{"formula": "CuHI2V", "sg": "P2/m, No. 10", "xc": "PBEsol", "heat of formation [eV/atom]": 0.04}